First-principles data

[RPBE//r2SCAN+rVV10] otherwise clean InN(10-10), reaction In(CH3)3(g) + NH2* → NH(In(CH3)2)* + CH4(g) (exchange with a surface group; the two bonds swap partners) at a surface In atom, a neighbouring N bears H, 1.61 nm² cell (remark: not checked against measurements; other bonds change too; the surface rearranged as it relaxed): overall reaction energy, from separated reactants to separated products = -0.89 eV, E(adsorbed products) − E(separated reactants), before desorption = -0.79 eV, product desorption energy = -0.10 eV
[binary-encounter-Bethe (BEB) theory on G0W0 levels//ωB97X-D3(BJ)] gaseous ScHCl2, name: dichlorohydridoscandium (remark: not checked against measurements): total cross section for ionization by electron impact at 100 eV = 10.5 Å², total cross section for ionization by electron impact at 200 eV = 8.10 Å², total cross section for ionization by electron impact at 500 eV = 4.66 Å², total cross section for ionization by electron impact at 1000 eV = 2.80 Å²
[HSEsol] α-quartz SiO2 (P3221), F on O's site next to Mg on Si's site, in its lowest form at each charge (remark: not checked against measurements): min eig(P_ij), elastic dipole tensor, q = -1, E_F − E_VBM = 0 (positive for expansion) = 1.0 eV, intermediate principal double-force moment of the defect (elastic dipole, positive = expansive), charge -1, Fermi level at the top of the valence band = 2.1 eV, most positive principal value of the elastic dipole tensor for charge state -1, Fermi level pinned at the VBM (positive for an expansive defect) = 7.4 eV
[B3LYP-D4/C-PCM] fourth intermediate in the aqueous cleavage of the Si-N bond of Si(NH2)2(OH)-N(SiH3)2 (a cluster model of silicon nitride) by HF2⁻ with NH4⁺, 3 further explicit waters, etchant at 1 mol/L, its parts already together, associative path; at this point: adduct: Si–N distance to the leaving group = 1.851 Å
[LAK on r2SCAN geometries] amorphous ternary oxide containing gallium and zinc in a mole ratio of 2 to 1, O atom (bonded to 3 Ga; 2.68 Å from the defect) at an O vacancy holding one H (charge +1; as H on metal; the missing O was bonded to 2 Ga and 1 Zn; nearest metals Zn at 1.7 Å, Ga at 1.8 Å, Ga at 3.1 Å, Ga at 3.3 Å and Ga at 3.3 Å) (remark: such values missed their lab check; a learned potential made the glass): C_Q(¹⁷O) = 5.83 MHz
[r2SCAN meta-GGA] amorphous ternary oxide containing gallium and zinc in a mole ratio of 1 to 2, 13 O atoms (those within 4 Å of the defect) at interstitial H (charge -1; as H on metal; nearest metals Zn at 1.7 Å, Ga at 1.7 Å, Zn at 2.7 Å, Zn at 3.0 Å and Zn at 3.1 Å) (remark: not checked against measurements; a learned potential made the glass; usually not the lowest form at this charge; without the cell's charged background, about 0.2 eV higher per unit of positive charge): initial-state ⟨E_B(defect) − E_B(no defect)⟩ for the O 1s level of the same atoms = 0.12 eV
[rev-vdW-DF2//r2SCAN+rVV10] initially clean Si(111)-(2×2) adatom–rest-atom surface after adsorption of 11.7 I atoms per nm², removal of one surface atom as SiI4(g), 1.53 nm² cell (remark: not checked against measurements; a rebuilt layer, which a real surface needn't reach; an upper bound): lowest removal energy found among the sites, with any ligands supplied by the surface = 1.51 eV
[rev-vdW-DF2] clean Ru(0001), band of the Si-F stretch of F bonded to Si (the higher in wavenumber of 2 such; one mode per cell) at the reacting site before the step F* + SiF3* → SiF4 (earlier: SiF4 dissociates at its bond to F), 1.0 nm² cell (remark: such values missed their lab check in r2SCAN+rVV10): harmonic frequency = 870 1/cm
[DFT-LDA] vacancy-compensated Pr-doped HfO2 (monoclinic, P21/c) with 18.8% Pr on cation sites and 4.69% vacancies on O sites, stress-free, one quasi-random Hf26Pr6O61 cell: tr(ε^S)/3 (static, relative) = 18.5, lowest principal static κ at fixed strain = 16.3, middle principal static relative permittivity at fixed strain = 18.7, maximum principal value of the clamped static dielectric tensor (constant strain) = 20.7
[r2SCAN meta-GGA] zinc-blende indium(III) phosphide (#216), (N_P–Mg_In) defect complex, charge -1, C3v symmetry, local vibrational mode: the 4th highest of 4, 2-fold degenerate, in a phonon gap (remark: its lab check passed, but had no case like this): ²⁴Mg → ²⁶Mg isotope shift of the harmonic frequency (defect Mg atom substituted) = -3.8 1/cm
[r2SCAN meta-GGA] amorphous In-Ga oxide (In:Ga = 2:1), In atom (bonded to 5 O at 2.04 to 2.18 Å), defect-free, quenched sample 3 (remark: such values missed their lab check, which had only other elements; a learned potential made the glass): indium-115 quadrupolar coupling C_Q = 251 MHz, quadrupolar asymmetry = 0.32
[HSE06-D3(BJ)//r2SCAN+rVV10] 4H-SiC(000-1), with one H on each top C atom, etch step F2(g) → F (on a further H) + F (on the site's neighbour Si), with the surface's C-Si and C-H parted, which frees HF (the first reaction of F2 near the C-Si back bond of (*Si)3CH), 0.98 nm² cell (remark: on the hexagonally stacked one of this polytype's two terraces; the path was followed in a higher electronic state): computed band gap of the thin slab with adsorbed products, including surface states = 1.35 eV